First-principles data

When Cu substituting for Al at the Σ7 (321)[-111] symmetric tilt grain boundary in CsCl-type NiAl (substituting on the most compressed Al site, one solute atom per 0.92 nm²) is calculated with r2SCAN (remark: not checked against measurements), the bulk-to-segregation-site energy difference for the solute, substitutional in bulk NiAl as reference (negative = exothermic segregation) is -0.28 eV.